{"compound": "Ni2Cu4Al9", "space_group": "P-3m1", "system": "Co substituting for Ni, 1 in 6", "method": "hybrid DFT (HSE06)", "substitution energy [eV]": 0.52}
{"compound": "Ta₂WMoS₈", "space_group": "Imm2", "system": "Br replacing S (site 4 of 4), 1 in 16", "method": "vdW-DF2", "substitution energy [eV]": 1.01}
{"compound": "SrAuAg₂", "space_group": "R3m", "system": "Cd replacing Ag (10-fold site), 1 in 16", "method": "DFT (PBEsol)", "substitution energy [eV]": -0.14}
{"compound": "Ca₂Al₃Si₄", "space_group": "P2₁", "system": "Mg replacing Ca (site 1 of 2), 1 in 8", "method": "hybrid DFT (HSE06)", "substitution energy [eV]": 1.29}